Computed values

DFT-PBEsol gives a F_O center (4-fold site) in M-type gadolinium tantalate (1 of 16 replaced) a substitution energy of 1.3 eV. DFT-r2SCAN gives the (11-20) surface plane of Cs2K2CdP2 (R-3m) (14.4 Å thick layer) a calculated electronic band gap of 0.8 eV. DFT-PBEsol gives the (1 0 0) surface plane of Mg3Y2Co2 (Cmmm) (3.7 Å thick layer) a work function φ of 3.4 eV. DFT-HSE06 gives a Sb_Bi center in BiInMn2O6 (R3) (1 of 4 replaced) a calculated widest gap in the density of states around E_F of 2.199 eV, a calculated HOMO-LUMO gap of 2.199 eV, a total magnetization of the cell of 34 Bohr magnetons and a highest spin magnetic moment among all atomic sites of 4.342 Bohr magnetons. HISS gives the (0 0 1) surface plane of AgAl (Fd-3m) (4.0 Å thick layer) (remark: doubtful: the k-mesh, or the interpolation on it, may be too coarse) a density of states N(E) averaged over approximately E_F ± 0.2 eV of 0.328 states/eV per atom. DFT-r2SCAN predicts that the (1 0 0) surface plane of Sr2ZnPAs (P21/m) (14.1 Å thick layer) has a specific surface energy of 0.4 J/m^2. DFT-HSE06 gives a neutral Te vacancy (site 5 of 6) in a sheet of Bi5SbSe3Te6 (30-atom cell) (remark: doubtful) an electron affinity of 4.5 eV. DFT-r2SCAN gives a Ca_Y center in tetragonal double perovskite barium yttrium tantalate (1 of 4 replaced) a total magnetization of the cell of 0.993 Bohr magnetons and a highest spin magnetic moment among all atomic sites of 0.062 Bohr magnetons. MGGAC predicts that the (1 1 0) surface plane of CuPtSb (F-43m) (12.9 Å thick layer) has a density of states N(E) averaged over approximately E_F ± 0.2 eV of 0.432 states/eV per atom. DFT-HSE06 gives the (1 0 0) surface plane of Na2PdH4 (I4/mmm) (13.1 Å thick layer) a specific surface energy of 0.3 J/m^2. DFT-PBEsol gives a Pt_Ni center (12-fold site) in Ni2AuCu (P4mm) (1 of 16 replaced) (remark: doubtful) a total magnetization of the cell of 7.095 Bohr magnetons. MACE-MPA-0+D3(BJ) (machine-learned potential) predicts that Be2GeSiAs3P (P1) has a v_t (polycrystal) of 3.320 km/s and a Θ_D (elastic) of 417.1 K.